Calculated properties

AgCu3Ru2 [Amm2, #38] by DFT (PBEsol) -> electronic density of states near the Fermi level (within about 0.2 eV) 1.127 states/eV per atom, shear modulus (VRH average) 51.76 GPa, aggregate Young's modulus Y (VRH) 142.9 GPa, VRH Poisson's ratio 0.380, aggregate compressional wave velocity VP 5.041 km s⁻¹, polycrystalline shear wave velocity 2.217 km s⁻¹
Al2Ni3PdZr2 [P3m1, #156] by PET-OMat-S (machine-learned potential) -> shear modulus (VRH average) 56.44 GPa, aggregate Young's modulus Y (VRH) 149.8 GPa, c11 224.9 GPa, c12 112.0 GPa, c13 96.80 GPa, c33 234.3 GPa
Ni2Se6Te [P-31m, #162] by DFT (PBEsol) -> c33 77.39 GPa, c44 25.11 GPa, VRH Poisson's ratio 0.342, aggregate compressional wave velocity VP 3.965 km s⁻¹, polycrystalline shear wave velocity 1.941 km s⁻¹, Debye characteristic temperature from elastic data 240.5 K
C16H48Ge4Tl2P2 [P-1, #2] by HSE06+D3 -> calculated minimum direct band gap 4.317 eV